Computed values

With optB86b-vdW, we obtain for Mn$_2$IrCo$_2$PdGa$_2$ (No. 115) (pressurized to 4 GPa) a net moment of 1.13 μB/atom.
Calculations on CrMnPt6 (P4/mmm) (+2% biaxial strain in the (110) plane) with PBEsol yield a net moment of 0.84 μB/atom.
With HSE06, we obtain for ScVTa2O8 (P2) a net moment of 0.17 μB/atom.
Calculations on TaMnNi$_5$Rh (No. 47) (uniaxial [010] strain of +1.6%) with MS1 yield a net moment of 0.73 μB/atom.
With LDA (VWN), we obtain for CrRuP (No. 62) (pressurized to 7.5 GPa) a net moment of 0.00 μB/atom.
With PBEsol, we obtain for Pt$_2$PdNi$_3$ (No. 156) a net moment of 0.51 μB/atom.
Calculations on Co5Ge2Si3 (P2/m) with WC yield a net moment of 0.19 μB/atom.
Calculations on BeSrCaFeO$_6$ (No. 216) with HSE06 yield a net moment of 0.40 μB/atom.